According to PBEsol+DMFT, MoP (space group I41md) has a maximum dynamically screened moment of a d shell in the paramagnetic state of 0.123 μ_B, a maximum equal-time d-shell moment of 1.722 μ_B and a quasiparticle mass renormalisation of 1.110.
According to PBEsol+DMFT, trigonal RhIr (space group P3̄m1) has a maximum dynamically screened moment of a d shell in the paramagnetic state of 0.152 μ_B, a maximum equal-time d-shell moment of 1.312 μ_B and a quasiparticle mass renormalisation of 1.136.
At the PBEsol+DMFT level, cubic W₂MoCr (space group Fm3̄m) shows a maximum dynamically screened moment of a d shell in the paramagnetic state of 0.169 μ_B, a maximum equal-time d-shell moment of 1.899 μ_B and a quasiparticle mass renormalisation of 1.142.
At the PBEsol+DMFT level, Y4RuCu3 (space group P4/mmm) shows a maximum dynamically screened moment of a d shell in the paramagnetic state of 0.054 μ_B, a maximum equal-time d-shell moment of 1.449 μ_B and a quasiparticle mass renormalisation of 1.017.
According to PBEsol+DMFT, tetragonal Hf₄CoSi (space group I422) has a maximum dynamically screened moment of a d shell in the paramagnetic state of 0.209 μ_B, a maximum equal-time d-shell moment of 1.454 μ_B and a quasiparticle mass renormalisation of 1.102.
According to PBEsol+DMFT, TaMoCN (space group R3m) has a maximum dynamically screened moment of a d shell in the paramagnetic state of 0.126 μ_B, a maximum equal-time d-shell moment of 1.730 μ_B and a quasiparticle mass renormalisation of 1.121.
At the PBEsol+DMFT level, orthorhombic TaMoIrPt (space group Pmmm) shows a maximum dynamically screened moment of a d shell in the paramagnetic state of 0.145 μ_B, a maximum equal-time d-shell moment of 1.750 μ_B and a quasiparticle mass renormalisation of 1.084.
At the PBEsol+DMFT level, YMn2Si2 (space group Fmmm) shows a maximum dynamically screened moment of a d shell in the paramagnetic state of 2.121 μ_B and a maximum equal-time d-shell moment of 2.723 μ_B.
According to PBEsol+DMFT, hexagonal ScNb₃Zr₂ (space group P6̄2m) (in the ScHf₃Zr₂ lattice) has a maximum dynamically screened moment of a d shell in the paramagnetic state of 0.228 μ_B, a maximum equal-time d-shell moment of 1.820 μ_B and a quasiparticle mass renormalisation of 1.121.
At the PBEsol+DMFT level, trigonal BaV₂PdO₈ (space group P3̄) (-2% equibiaxial strain in (112̄0)) shows a maximum dynamically screened moment of a d shell in the paramagnetic state of 0.012 μ_B and a maximum equal-time d-shell moment of 1.107 μ_B.
According to PBEsol+DMFT, tetragonal Hf₂PdSb₃ (space group P4̄m2) has a maximum dynamically screened moment of a d shell in the paramagnetic state of 0.013 μ_B, a maximum equal-time d-shell moment of 0.761 μ_B and a quasiparticle mass renormalisation of 1.007.
At the PBEsol+DMFT level, tetragonal Nb₃Mo₂Ru (space group P4/mmm) shows a maximum dynamically screened moment of a d shell in the paramagnetic state of 0.081 μ_B, a maximum equal-time d-shell moment of 1.734 μ_B and a quasiparticle mass renormalisation of 1.117.
According to PBEsol+DMFT, CaRh2TlSi (space group I4mm) (at 5 GPa) has a maximum dynamically screened moment of a d shell in the paramagnetic state of 0.000 μ_B, a maximum equal-time d-shell moment of 1.126 μ_B and a quasiparticle mass renormalisation of 1.048.
At the PBEsol+DMFT level, trigonal Cr₆N (space group P3̄1m) shows a maximum dynamically screened moment of a d shell in the paramagnetic state of 0.377 μ_B, a maximum equal-time d-shell moment of 2.087 μ_B and a quasiparticle mass renormalisation of 1.476.
At the PBEsol+DMFT level, HfTa2Nb3C6 (space group P4/mmm) shows a maximum dynamically screened moment of a d shell in the paramagnetic state of 0.040 μ_B, a maximum equal-time d-shell moment of 1.656 μ_B and a quasiparticle mass renormalisation of 1.035.
At the PBEsol+DMFT level, Rh2PdZn3 (space group P4/mmm) shows a maximum dynamically screened moment of a d shell in the paramagnetic state of 0.068 μ_B, a maximum equal-time d-shell moment of 1.042 μ_B and a quasiparticle mass renormalisation of 1.129.
According to PBEsol+DMFT, MnFe2Ga3 (space group Cmmm) has a maximum dynamically screened moment of a d shell in the paramagnetic state of 2.701 μ_B and a maximum equal-time d-shell moment of 3.075 μ_B.
According to PBEsol+DMFT, tetragonal MgPtNiZn (space group I4̄m2) has a maximum dynamically screened moment of a d shell in the paramagnetic state of 0.044 μ_B, a maximum equal-time d-shell moment of 0.902 μ_B and a quasiparticle mass renormalisation of 1.192.
At the PBEsol+DMFT level, LiRh2Ge (space group Fm-3m) (on the lattice of LiCu2Ge) shows a maximum dynamically screened moment of a d shell in the paramagnetic state of 0.026 μ_B, a maximum equal-time d-shell moment of 1.139 μ_B and a quasiparticle mass renormalisation of 1.105.
According to PBEsol+DMFT, CsCl-type nickel monoaluminide has a maximum dynamically screened moment of a d shell in the paramagnetic state of 0.030 μ_B, a maximum equal-time d-shell moment of 0.929 μ_B and a quasiparticle mass renormalisation of 1.156.
According to PBEsol+DMFT, tetragonal PtNi₂Al₃ (space group P4/mmm) has a maximum dynamically screened moment of a d shell in the paramagnetic state of 0.026 μ_B, a maximum equal-time d-shell moment of 0.931 μ_B and a quasiparticle mass renormalisation of 1.099.
According to PBEsol+DMFT, tetragonal MnPtCu₂ (space group I4/mmm) (+4.5% [110] uniaxial strain, lateral dimensions fixed) has a maximum dynamically screened moment of a d shell in the paramagnetic state of 3.863 μ_B and a maximum equal-time d-shell moment of 3.964 μ_B.
According to PBEsol+DMFT, monoclinic ordered NiTe₀.₂₅S₀.₇₅ (space group Pm) has a maximum dynamically screened moment of a d shell in the paramagnetic state of 0.116 μ_B, a maximum equal-time d-shell moment of 1.087 μ_B and a quasiparticle mass renormalisation of 1.330.
At the PBEsol+DMFT level, hexagonal V₄ZnInN₂ (space group P6̄m2) shows a maximum dynamically screened moment of a d shell in the paramagnetic state of 0.268 μ_B, a maximum equal-time d-shell moment of 1.881 μ_B and a quasiparticle mass renormalisation of 1.354.
At the PBEsol+DMFT level, tetragonal VCu₃ (space group I4/mmm) shows a maximum dynamically screened moment of a d shell in the paramagnetic state of 1.424 μ_B, a maximum equal-time d-shell moment of 2.482 μ_B and a quasiparticle mass renormalisation of 2.201.
According to PBEsol+DMFT, CoSn2 (space group I4/mcm) has a maximum dynamically screened moment of a d shell in the paramagnetic state of 0.183 μ_B, a maximum equal-time d-shell moment of 1.392 μ_B and a quasiparticle mass renormalisation of 1.357.
At the PBEsol+DMFT level, Mn3Pb (space group P4mm) (on the lattice of Mn3Sn) shows a maximum dynamically screened moment of a d shell in the paramagnetic state of 2.602 μ_B and a maximum equal-time d-shell moment of 3.034 μ_B.
At the PBEsol+DMFT level, rhombohedral Sr₂FeAgO₆ (space group R3̄) shows a maximum dynamically screened moment of a d shell in the paramagnetic state of 3.174 μ_B and a maximum equal-time d-shell moment of 3.405 μ_B.
At the PBEsol+DMFT level, W3Fe5 (space group P4/mmm) (at 3 GPa) shows a maximum dynamically screened moment of a d shell in the paramagnetic state of 1.482 μ_B and a maximum equal-time d-shell moment of 2.151 μ_B.
According to PBEsol+DMFT, orthorhombic VMoPt₄ (space group Pmmm) has a maximum dynamically screened moment of a d shell in the paramagnetic state of 0.340 μ_B, a maximum equal-time d-shell moment of 1.935 μ_B and a quasiparticle mass renormalisation of 1.192.
According to PBEsol+DMFT, orthorhombic Mn₂SnS₄ (space group Cmmm) (shear strain of +0.75% between the [010] and [100] directions) has a maximum dynamically screened moment of a d shell in the paramagnetic state of 4.776 μ_B and a maximum equal-time d-shell moment of 4.798 μ_B.
According to PBEsol+DMFT, cubic WIrTiAl (space group F4̄3m) has a maximum dynamically screened moment of a d shell in the paramagnetic state of 0.526 μ_B, a maximum equal-time d-shell moment of 1.709 μ_B and a quasiparticle mass renormalisation of 1.289.